{"compound": "monoclinic hafnium dioxide", "space_group": "P21/c", "system": "complex formed by Mg incorporated on the Hf sublattice and a F interstitial", "method": "r2SCAN", "remark": "Mg_Hf–F_i can rearrange into a lower defect", "metastable transition level above valence band (-2/-3) [eV]": 1.29}